Computed values

## CoHfRhSc in F4̄3m
DFT (r2SCAN) results
volume-specific absorption cross-section σ_abs/V of a small sphere in H₂O (400–700 nm): 14 μm²/μm³
volume-specific absorption cross-section σ_abs/V of a small sphere in H₂O (700–1350 nm): 7.5 μm²/μm³

## Nb₂NiPd in P4/mmm
DFT (r2SCAN) results
volume-specific absorption cross-section σ_abs/V of a small sphere in H₂O (400–700 nm): 14 μm²/μm³
volume-specific absorption cross-section σ_abs/V of a small sphere in H₂O (700–1350 nm): 3.7 μm²/μm³

## Heusler AlMnNi₂
DFT (r2SCAN) results
volume-specific absorption cross-section σ_abs/V of a small sphere in H₂O (400–700 nm): 21 μm²/μm³
volume-specific absorption cross-section σ_abs/V of a small sphere in H₂O (700–1350 nm): 10 μm²/μm³

## Co₃FeN₄ in I4̄2m
DFT (r2SCAN) results
volume-specific absorption cross-section σ_abs/V of a small sphere in H₂O (400–700 nm): 14 μm²/μm³
volume-specific absorption cross-section σ_abs/V of a small sphere in H₂O (700–1350 nm): 3.3 μm²/μm³

## Cr₂MnMoO₈ in Cmmm
r2SCAN+U results
volume-specific absorption cross-section σ_abs/V of a small sphere in H₂O (400–700 nm): 10 μm²/μm³
volume-specific absorption cross-section σ_abs/V of a small sphere in H₂O (700–1350 nm): 3.8 μm²/μm³

## Bi₄SnY₅ in I4/m
r2SCAN+rVV10 results
volume-specific absorption cross-section σ_abs/V of a small sphere in H₂O (400–700 nm): 13 μm²/μm³
volume-specific absorption cross-section σ_abs/V of a small sphere in H₂O (700–1350 nm): 8.5 μm²/μm³

## Sn4Te2SeS in P2/m
r2SCAN+rVV10 results
volume-specific absorption cross-section σ_abs/V of a small sphere in H₂O (400–700 nm): 8.4 μm²/μm³
volume-specific absorption cross-section σ_abs/V of a small sphere in H₂O (700–1350 nm): 1.7 μm²/μm³

## IrPd₂Sc₃Sn₃ in P6̄2m
DFT (r2SCAN) results
volume-specific absorption cross-section σ_abs/V of a small sphere in H₂O (400–700 nm): 12 μm²/μm³
volume-specific absorption cross-section σ_abs/V of a small sphere in H₂O (700–1350 nm): 3.9 μm²/μm³

## Hf2TaAlB8 in P6/mmm
DFT (r2SCAN) results
volume-specific absorption cross-section σ_abs/V of a small sphere in H₂O (400–700 nm): 13 μm²/μm³
volume-specific absorption cross-section σ_abs/V of a small sphere in H₂O (700–1350 nm): 5.4 μm²/μm³

## Nb4Au2CN in P-3m1
DFT (r2SCAN) results
volume-specific absorption cross-section σ_abs/V of a small sphere in H₂O (400–700 nm): 11 μm²/μm³
volume-specific absorption cross-section σ_abs/V of a small sphere in H₂O (700–1350 nm): 4.8 μm²/μm³

## CSbSc₂ in P6₃/mmc
DFT (r2SCAN) results
volume-specific absorption cross-section σ_abs/V of a small sphere in H₂O (400–700 nm): 19 μm²/μm³
volume-specific absorption cross-section σ_abs/V of a small sphere in H₂O (700–1350 nm): 4.2 μm²/μm³

## Zr3PN6 in Cmc21
DFT (r2SCAN) results
volume-specific absorption cross-section σ_abs/V of a small sphere in H₂O (400–700 nm): 5.5 μm²/μm³
volume-specific absorption cross-section σ_abs/V of a small sphere in H₂O (700–1350 nm): 9.5 μm²/μm³

## Mg₂NiZr in P4mm
DFT (r2SCAN) results
volume-specific absorption cross-section σ_abs/V of a small sphere in H₂O (400–700 nm): 14 μm²/μm³
volume-specific absorption cross-section σ_abs/V of a small sphere in H₂O (700–1350 nm): 6.6 μm²/μm³

## EuIn₄Ir in Cmcm
DFT (r2SCAN) results
volume-specific absorption cross-section σ_abs/V of a small sphere in H₂O (400–700 nm): 17 μm²/μm³
volume-specific absorption cross-section σ_abs/V of a small sphere in H₂O (700–1350 nm): 4.7 μm²/μm³

## MgZr₃ in Pmmn
DFT (r2SCAN) results
volume-specific absorption cross-section σ_abs/V of a small sphere in H₂O (400–700 nm): 14 μm²/μm³
volume-specific absorption cross-section σ_abs/V of a small sphere in H₂O (700–1350 nm): 4.4 μm²/μm³

## Mg₃Pb₂Ra in C2/m
DFT (r2SCAN) results
volume-specific absorption cross-section σ_abs/V of a small sphere in H₂O (400–700 nm): 12 μm²/μm³
volume-specific absorption cross-section σ_abs/V of a small sphere in H₂O (700–1350 nm): 3.7 μm²/μm³

## GeHfRh₄Zn₂ in P4/mmm
DFT (r2SCAN) results
volume-specific absorption cross-section σ_abs/V of a small sphere in H₂O (400–700 nm): 11 μm²/μm³
volume-specific absorption cross-section σ_abs/V of a small sphere in H₂O (700–1350 nm): 4.6 μm²/μm³

## Au₈Ga₂In in C2/m
DFT (r2SCAN) results
volume-specific absorption cross-section σ_abs/V of a small sphere in H₂O (400–700 nm): 15 μm²/μm³
volume-specific absorption cross-section σ_abs/V of a small sphere in H₂O (700–1350 nm): 3.0 μm²/μm³

## Fe₂NbTi in P4/mmm
DFT (r2SCAN) results
volume-specific absorption cross-section σ_abs/V of a small sphere in H₂O (400–700 nm): 11 μm²/μm³
volume-specific absorption cross-section σ_abs/V of a small sphere in H₂O (700–1350 nm): 4.5 μm²/μm³

## CuNi₂PdSc₄ in R3̄m
DFT (r2SCAN) results
volume-specific absorption cross-section σ_abs/V of a small sphere in H₂O (400–700 nm): 24 μm²/μm³
volume-specific absorption cross-section σ_abs/V of a small sphere in H₂O (700–1350 nm): 8.8 μm²/μm³

## PtAu2Sn6 in P-31m
DFT (r2SCAN) results
volume-specific absorption cross-section σ_abs/V of a small sphere in H₂O (400–700 nm): 12 μm²/μm³
volume-specific absorption cross-section σ_abs/V of a small sphere in H₂O (700–1350 nm): 3.3 μm²/μm³

## Ga₄La₂NiPd₃ in P4̄m2
DFT (r2SCAN) results
volume-specific absorption cross-section σ_abs/V of a small sphere in H₂O (400–700 nm): 26 μm²/μm³
volume-specific absorption cross-section σ_abs/V of a small sphere in H₂O (700–1350 nm): 5.1 μm²/μm³

## BaCa2LaRu in P4/mmm
DFT (r2SCAN) results
volume-specific absorption cross-section σ_abs/V of a small sphere in H₂O (400–700 nm): 30 μm²/μm³
volume-specific absorption cross-section σ_abs/V of a small sphere in H₂O (700–1350 nm): 7.7 μm²/μm³

## Al₂AuLa in Cmcm
DFT (r2SCAN) results
volume-specific absorption cross-section σ_abs/V of a small sphere in H₂O (400–700 nm): 12 μm²/μm³
volume-specific absorption cross-section σ_abs/V of a small sphere in H₂O (700–1350 nm): 3.7 μm²/μm³